First-principles data

## an isolated pair of neutral Se and Ag atoms, lowest electronic state found, spin-unrestricted
scalar-relativistic r2SCAN results
net number of unpaired spins (0.8 Å apart): 1
net number of unpaired spins (0.9 Å apart): 1
net number of unpaired spins (1 Å apart): 1
net number of unpaired spins (1.1 Å apart): 1
net number of unpaired spins (1.2 Å apart): 1
net number of unpaired spins (1.3 Å apart): 1

## free Ar⁰ atom, lowest-energy spin-unrestricted solution found
scalar-relativistic r2SCAN results
net number of unpaired spins: 0.00
highest occupied orbital energy: -10.71 eV

## pair of neutral Ru and Te atoms in vacuum, different orbitals for different spins, lowest state found
scalar-relativistic r2SCAN results
net number of unpaired spins (0.35 Å apart): 2
net number of unpaired spins (0.4 Å apart): 4
net number of unpaired spins (0.45 Å apart): 2
net number of unpaired spins (0.5 Å apart): 4
net number of unpaired spins (0.6 Å apart): 2
net number of unpaired spins (0.7 Å apart): 2

## pair of neutral Co and W atoms in vacuum, different orbitals for different spins, lowest state found
scalar-relativistic PBE0 results
remark: unlike r2SCAN's
net number of unpaired spins (0.45 Å apart): 1
net number of unpaired spins (0.7 Å apart): 3

## pair of neutral Sn and Lu atoms in vacuum, different orbitals for different spins, lowest state found
scalar-relativistic LDA results
remark: unlike r2SCAN's
net number of unpaired spins (0.4 Å apart): 1
net number of unpaired spins (2.6 Å apart): 1

## pair of neutral Cu and Tc atoms in vacuum, different orbitals for different spins, lowest state found
scalar-relativistic r2SCAN results
net number of unpaired spins (0.7 Å apart): 2
net number of unpaired spins (0.8 Å apart): 2
net number of unpaired spins (0.9 Å apart): 2
net number of unpaired spins (1 Å apart): 2
net number of unpaired spins (1.1 Å apart): 2
net number of unpaired spins (1.2 Å apart): 2

## pair of neutral Sr and In atoms in vacuum, different orbitals for different spins, lowest state found
scalar-relativistic r2SCAN results
net number of unpaired spins (2.2 Å apart): 3
net number of unpaired spins (2.4 Å apart): 3
net number of unpaired spins (2.6 Å apart): 3
net number of unpaired spins (2.8 Å apart): 3

## pair of neutral Ne and Rh atoms in vacuum, different orbitals for different spins, lowest state found
scalar-relativistic r2SCAN results
remark: spin-contaminated, so the true ground state's may differ
net number of unpaired spins (1.8 Å apart): 1

## pair of neutral V and Ga atoms in vacuum, different orbitals for different spins, lowest state found
scalar-relativistic r2SCAN results
net number of unpaired spins (2 Å apart): 6
net number of unpaired spins (2.2 Å apart): 6

## pair of neutral H and Co atoms in vacuum, different orbitals for different spins, lowest state found
scalar-relativistic r2SCAN results
net number of unpaired spins (0.25 Å apart): 2
net number of unpaired spins (0.3 Å apart): 2
net number of unpaired spins (0.35 Å apart): 2
net number of unpaired spins (0.4 Å apart): 2
net number of unpaired spins (0.45 Å apart): 2
net number of unpaired spins (0.5 Å apart): 2

## an isolated pair of neutral Fe and W atoms, lowest electronic state found, spin-unrestricted
scalar-relativistic Hartree-Fock results
remark: unlike r2SCAN's
net number of unpaired spins (1.1 Å apart): 0.00
net number of unpaired spins (1.2 Å apart): 0.00

## pair of neutral S and Hf atoms in vacuum, different orbitals for different spins, lowest state found
scalar-relativistic PBE0 results
remark: unlike r2SCAN's
net number of unpaired spins (1.1 Å apart): 2

## pair of neutral He and Mn atoms in vacuum, different orbitals for different spins, lowest state found
scalar-relativistic PBE0 results
remark: unlike r2SCAN's
net number of unpaired spins (0.35 Å apart): 3

## pair of neutral Mg and Ar atoms in vacuum, different orbitals for different spins, lowest state found
scalar-relativistic r2SCAN results
net number of unpaired spins (1.1 Å apart): 0.00
net number of unpaired spins (1.2 Å apart): 0.00
net number of unpaired spins (1.3 Å apart): 0.00
net number of unpaired spins (1.4 Å apart): 0.00
net number of unpaired spins (1.5 Å apart): 0.00
net number of unpaired spins (1.6 Å apart): 0.00

## an isolated pair of neutral H and Cu atoms, lowest electronic state found, spin-unrestricted
scalar-relativistic r2SCAN results
net number of unpaired spins (0.6 Å apart): 0.00
net number of unpaired spins (0.7 Å apart): 0.00
net number of unpaired spins (0.8 Å apart): 0.00
net number of unpaired spins (0.9 Å apart): 0.00
net number of unpaired spins (1 Å apart): 0.00
net number of unpaired spins (1.1 Å apart): 0.00

## pair of neutral Ca and La atoms in vacuum, different orbitals for different spins, lowest state found
scalar-relativistic ωB97M-V results
remark: unlike r2SCAN's
net number of unpaired spins (0.4 Å apart): 3
net number of unpaired spins (0.45 Å apart): 3
net number of unpaired spins (2 Å apart): 1
net number of unpaired spins (2.2 Å apart): 1
net number of unpaired spins (2.4 Å apart): 1